First-principles data

| Crystal | Space group | Case | Method | Remark | Result |
|---|---|---|---|---|---|
| V6O13 | C2/m, #12 | - | r2SCAN+rVV10 | - | DOS within ~0.4 eV of E_F 0.227 states/eV per atom; spin polarisation near the Fermi level 97.48 %; maximum site-projected spin moment 0.775 Bohr magnetons |
| Ta5MoC6 | C2/m, #12 | external pressure of 10 GPa | PBE | - | DOS within ~0.4 eV of E_F 0.334 states/eV per atom |
| Ti5NbN6 | C2/m | - | r2SCAN | - | DOS within ~0.4 eV of E_F 0.406 states/eV per atom |
| Ca3Cu2O4Cl2 | I4/mmm, #139 | - | rev-vdW-DF2 | - | DOS within ~0.4 eV of E_F 0.151 states/eV per atom |
| W3VS7Se | P3m1 | - | PBE | - | DOS within ~0.4 eV of E_F 0.166 states/eV per atom; spin polarisation near the Fermi level -27.32 %; maximum site-projected spin moment 0.966 Bohr magnetons |
| 3R-La2Ni7 | - | +2% biaxial strain parallel to (0001), zero out-of-plane strain | PBE | - | DOS within ~0.4 eV of E_F 0.988 states/eV per atom |
| NbW2MoSe8 | Pmm2, #25 | -2.4% uniaxial strain parallel to [001] | GFN1-xTB (tight binding) | doubtful: the average over energy may be far from the value at the Fermi level itself, and can even change the other way | DOS within ~0.4 eV of E_F 0.313 states/eV per atom |
| MnNiP | Pnma, #62 | - | LDA | - | DOS within ~0.4 eV of E_F 0.681 states/eV per atom; spin polarisation near the Fermi level -44.35 %; maximum site-projected spin moment 1.907 Bohr magnetons |